compound  space group  system  theory  remark  result  lab value
intermetallic Ti2Ni3  C2/m  in the Ti2Au3 lattice  DFT-r2SCAN  -  DOS near EF (about ±0.2 eV) 0.873 states/eV per atom  -
ZrV2S2Se4  C2  -  rVV10  -  DOS near EF (about ±0.2 eV) 0.517 states/eV per atom; degree of spin polarisation around EF 77.07 %; largest atomic spin magnetic moment 1.134 μB  -
La2TiNbGe2 (lanthanum titanium niobium germanide)  P-4m2  in the Y2TiNbGe2 lattice  DFT-HSE06  -  DOS near EF (about ±0.2 eV) 0.634 states/eV per atom  -
InSnSb (indium tin antimonide)  P3m1  -  DFT-r2SCAN  -  DOS near EF (about ±0.2 eV) 0.370 states/eV per atom; mean magnitude of the group velocity on the Fermi surface 8.772 10⁵ m/s  -
tantalum hemicarbide  R-3m  in the Zr2C lattice  DFT-HSE06  -  DOS near EF (about ±0.2 eV) 0.391 states/eV per atom; mean magnitude of the group velocity on the Fermi surface 3.288 10⁵ m/s  -
ordered Ti0.2Zr0.8  R-3m  -  DFT (LDA)  -  DOS near EF (about ±0.2 eV) 1.716 states/eV per atom  -
τ-manganese aluminum  -  +1% axial strain along [100] at fixed cross-section  BEEF-vdW  -  DOS near EF (about ±0.2 eV) 0.551 states/eV per atom; mean magnitude of the group velocity on the Fermi surface 4.574 10⁵ m/s; degree of spin polarisation around EF -41.68 %; largest atomic spin magnetic moment 2.401 μB; elastic strain energy 1.084 meV atom⁻¹; σ_uniaxial (tensile > 0) 2.774 GPa  unstrained MnAl (τ, P4/mmm): ordered moment 1.94 μB (for Mn)
intermetallic NiLi7  Fm-3m  in the NiAg7 lattice  DFT-HSE06  -  DOS near EF (about ±0.2 eV) 0.390 states/eV per atom; degree of spin polarisation around EF -19.75 %; largest atomic spin magnetic moment 0.939 μB  -
intermetallic BaZnGa2Al  I-4m2  -1% strain applied along the [001] axis  DFT (LDA)  -  DOS near EF (about ±0.2 eV) 0.329 states/eV per atom; elastic strain energy 0.531 meV atom⁻¹; σ_uniaxial (tensile > 0) -0.733 GPa  -
inverse perovskite Sc3InN  -  -  DFT-PBEsol  -  DOS near EF (about ±0.2 eV) 0.461 states/eV per atom; direction-averaged Drude plasma frequency 2.963 eV; (ρλ)_avg over directions 19.88 10⁻¹⁶ Ω m²  -
Hf3MoC4 (hafnium molybdenum carbide)  Pm-3m  -  WC  -  DOS near EF (about ±0.2 eV) 0.356 states/eV per atom  -
Hf3TaC2N2  P4/mmm  in the Hf3ZrC2N2 lattice  DFT-PBEsol  -  DOS near EF (about ±0.2 eV) 0.299 states/eV per atom  -
WNbRuNi  Pmmm  -  DFT (LDA)  -  DOS near EF (about ±0.2 eV) 0.750 states/eV per atom; mean magnitude of the group velocity on the Fermi surface 4.856 10⁵ m/s  -
CaCuMgSi2 (calcium copper magnesium silicide)  I-4m2  in the CaAgMgSi2 lattice  TPSS  -  DOS near EF (about ±0.2 eV) 0.209 states/eV per atom  -
WTiSi3C5  P3m1  -  DFT-PBEsol  doubtful: the cell's symmetry or starting geometry may have kept it from a lower structure  DOS near EF (about ±0.2 eV) 0.341 states/eV per atom  -
intermetallic Ir2CuAl4  R-3m  strained +1.5% in shear between [1-100] and [11-20]  HISS  -  DOS near EF (about ±0.2 eV) 0.151 states/eV per atom; elastic strain energy 1.027 meV atom⁻¹; shear stress σs 1.477 GPa  -